Simulation summary

1. cubic ZnS (space group F-43m, cubic), substitutional Cd on the Zn site at the (111) intrinsic stacking fault, charge 0: r²SCAN Bader charge of Cd (on the site nearest the fault plane) 0.93 e, distance from Cd to its nearest atom (on the site nearest the fault plane) 2.501 Å, Bader charge of Cd (far from the fault) 0.92 e, distance from Cd to its nearest atom (far from the fault) 2.498 Å, relaxation volume (far from the fault) 10.4 Å³
2. hexagonal MoC (space group P-6m2, hexagonal), one excess Cd atom, having taken the site of one C, which it pushed off: r²SCAN Bader charge of Cd -0.02 e, magnetic moment of Cd 0 μB, relaxation volume 21.4 Å³, shortest Cd-C distance 2.07 Å, shortest Cd-Mo distance 2.34 Å
3. orthorhombic IrSi (space group Pnma, orthorhombic), Cd diffusing by the vacancy mechanism, on Si's site, paired with a vacancy of Si, axes b < a < c: r²SCAN Bader charge of Cd (in the lowest state) 0.48 e, magnetic moment of Cd (in the lowest state) 0 μB, relaxation volume (in the lowest state) 3.9 Å³, shortest Cd-Ir distance (in the lowest state) 2.64 Å, shortest Cd-Si distance (in the lowest state) 2.69 Å
4. hexagonal TaN (space group P-6m2, hexagonal), Cd diffusing by the vacancy mechanism, on N's site, paired with a vacancy of N: r²SCAN (remark: a structure wasn't relaxed in its final electronic state) Bader charge of Cd (in the lowest state) -0.55 e, magnetic moment of Cd (in the lowest state) 0.08 μB, relaxation volume (in the lowest state) 17.9 Å³, shortest Cd-Ta distance (in the lowest state) 2.40 Å, shortest Cd-N distance (in the lowest state) 2.65 Å
5. Cd adatom on a free-standing 1T-PtSe2 monolayer with a nearest-neighbour Se divacancy across the layer, one vacancy in the top and one in the bottom face, where it lands: r2SCAN+rVV10 Bader charge of Cd 0.59 e, Hirshfeld moment of Cd 0.00 μB, net spin moment 0.0 μB, shortest Cd-Pt distance 2.60 Å
6. zinc-blende GaP (space group F-43m), Cd on Ga's site next to Si on Ga's site, charge 0, atom: Cd with 4 P at 2.49 to 2.53 Å, part of the defect: r²SCAN Bader charge of Cd (ground state) 0.57 e
7. orthorhombic NiSi (space group Pnma, orthorhombic), Cd diffusing by the vacancy mechanism, on Si's site, paired with a vacancy of Si, axes b < a < c: r²SCAN Bader charge of Cd (at the transition state) 0.35 e, magnetic moment of Cd (at the transition state) 0 μB, relaxation volume (at the transition state) 7.3 Å³, shortest Cd-Ni distance (at the transition state) 2.45 Å, shortest Cd-Si distance (at the transition state) 2.68 Å
8. Mo3Si (space group Pm-3n), Cd migration by the vacancy mechanism, on Mo's site, paired with a vacancy of Mo: r²SCAN Bader charge of Cd (in the lowest state) 0.15 e, magnetic moment of Cd (in the lowest state) 0 μB, relaxation volume (in the lowest state) -1.7 Å³, shortest Cd-Si distance (in the lowest state) 2.64 Å, shortest Cd-Mo distance (in the lowest state) 2.87 Å
9. GaN, complex formed by Cd on the Ga site and the N vacancy (Cd_{Ga}–V_{N}), charge +2, atom: Cd with 3 N at 2.14 Å, part of the defect: r²SCAN Bader charge of Cd (ground state) 0.90 e
10. hexagonal MoP (space group P-6m2, hexagonal), interstitial Cd diffusion: r²SCAN Bader charge of Cd (at the transition state) -0.10 e, magnetic moment of Cd (at the transition state) 0 μB, relaxation volume (at the transition state) 24.9 Å³, shortest Cd-P distance (at the transition state) 2.28 Å, shortest Cd-Mo distance (at the transition state) 2.54 Å